Simulation summary

r²SCAN predicts that Al substituting for Nb in delta′-NbN (space group P63/mmc) (1 in 18) has an electronic DOS in a window of about ±0.4 eV centered on the Fermi energy of 0.240 states/eV per atom.